AgCuI2 (Pmn21, no. 31); r2SCAN+rVV10; DOS effective mass md* of the conduction band: 0.19 m0; effective density of states in the conduction band at 300 K: 2e+18 per cm³; energy distance from the lowest conduction band to the next: 1.36 eV; mh*: 0.98 m0; m*_DOS,h: 2.0 m0; 300 K effective density of valence-band states NV: 7.2e+19 per cm³
BiTeBr (P63mc); HSE06; calculated smallest direct gap: 1.71 eV; calculated electronic band gap Eg with SOC included: 0.61 eV; calculated minimum vertical band gap in the presence of SOC: 0.63 eV; vs observed: BiTeBr (CdI2 type, P3m1): band gap = 0.6 eV (approximate value); BiTeBr (P3m1): smallest direct gap = 0.59 eV (absorption edge)
VTeSe (C2/m, no. 12); r2SCAN+rVV10; product of resistivity and electron mean free path along the least favourable axis: 187 ×10⁻¹⁶ Ω m²
BaAu3 (Pmmm, no. 47); r2SCAN; Vzz(Ba): 3.96 ×10²¹ V/m²; Ba-site field-gradient asymmetry parameter: 0.73; magnitude of the Ba quadrupole coupling constant: 22.6 MHz; highest nuclear quadrupole resonance frequency of barium: 12.3 MHz